Crystal, Space group, Case, measured, Method, Remark, me* [m0]
Tl2NbO3F, "I4mm, No. 107", -1% strain applied along the [100] axis, -, DFT-r2SCAN, doubtful, 0.48
GaS, "R-3m, No. 166", "+2% biaxial strain in (10-10), no Poisson relaxation", -, rev-vdW-DF2, -, 0.19
KLiCdO2, "C2/m, No. 12", -, -, DFT-HSE06, -, 0.42
ordered KCaAs0.25P0.75, "P-1, No. 2", -, -, DFT-PBEsol, -, 0.28
BaTiV2O8, "P-3m1, No. 164", -, -, DFT-r2SCAN, -, 1.09
YGaO3, "Imma, No. 74", -, -, DFT-r2SCAN, -, 0.46
ordered PbS0.4Se0.4Te0.2, "R3m, No. 160", -, -, DFT-r2SCAN, doubtful, 0.16
ordered W0.5Mo0.5Se0.75Te1.25, "P3m1, No. 156", -, -, r2SCAN+rVV10, doubtful, 0.83
beta-SnS, Cmcm, -, "SnS (orthorhombic, Pnma): electron mass = 0.45 m_e (density-of-states)", mBJ, -, 0.27
Ge4SeTe3, Pmc21, -, -, LDA+SOC, doubtful, 0.35
CdNb2O6, Pbcn, -, -, DFT-PBEsol, doubtful, 3.96
ordered Mg0.375Cd0.25Zn0.375O, "Cm, No. 8", at 6 GPa, -, WC, -, 0.21
TiSn3S7Se, "R3m, No. 160", +2% strain applied along the [0001] axis, -, DFT-r2SCAN, -, 0.57
Zn4InAlO7, "P63/mmc, No. 194", -, -, DFT-PBEsol, -, 0.22
cristobalite-type GeO2, "P41212, No. 92", -, -, WC, -, 0.46
MgGa2GeO6, "R3, No. 146", -, -, HLE17, -, 0.31
half-Heusler TiPtGe, "F-43m, No. 216", -1.2% biaxial strain parallel to (110), -, DFT-HSE06, doubtful: the result may have an error that comes from the set-up or the analysis, 0.81
C4H10F4SiS2, "P21/c, No. 14", fixed C4H10F4GeS2 cell, -, HSE06+D3, -, 1.41
C2CdN2Se2, P21/c, -, -, r2SCAN+D3(BJ)-ATM, -, 0.98
MgZn5Te6, P3m1, -, -, WC, -, 0.09
Be2BO3H, R-3c, -, -, DFT-HSE06, -, 1.26
ordered Hf0.2Zr0.6Ti0.2O2, "R3m, No. 160", -, -, DFT-r2SCAN, -, 3.44
HfZr2S4Se2, "P-3m1, No. 164", -, -, DFT-PBEsol, -, 0.53
GaAl4P4As, R3m, +3.6% shear strain between [0001] and [11-20], -, DFT (LDA), -, 0.33